{"formula": "Zr2Ti3Al", "sg": "#166", "xc": "BEEF-vdW", "formation energy per atom [eV atom⁻¹]": -0.10}
{"formula": "Ca3AgMg2", "sg": "P4/mmm", "xc": "LAK", "formation energy per atom [eV atom⁻¹]": -0.11}
{"formula": "SrPtAl2", "sg": "#166", "xc": "r2SCAN", "formation energy per atom [eV atom⁻¹]": -0.81}
{"formula": "Cu2CdGeSe2Te2", "sg": "C2", "xc": "vdW-DF3-opt2", "remark": "doubtful: it includes the strain energy of another functional's geometry", "formation energy per atom [eV atom⁻¹]": -0.19}
{"formula": "VCo2", "sg": "#71", "xc": "PET-OMat-S (machine-learned potential)", "formation energy per atom [eV atom⁻¹]": -0.07}
{"formula": "MgSiO3 post-perovskite", "sg": "#63", "xc": "MACE-MPA-0 (machine-learned potential)", "formation energy per atom [eV atom⁻¹]": -2.70, "observed": "MgSiO3 (enstatite, Pbca): formation enthalpy = -1547.8 kJ/mol, or -3.2084 eV/atom (298 K)"}
{"formula": "Fr3CsAt4", "sg": "#229", "xc": "r2SCAN+D3(BJ)-ATM", "formation energy per atom [eV atom⁻¹]": -1.78}
{"formula": "CaNiSn3", "sg": "#107", "xc": "HSE06", "formation energy per atom [eV atom⁻¹]": -0.37}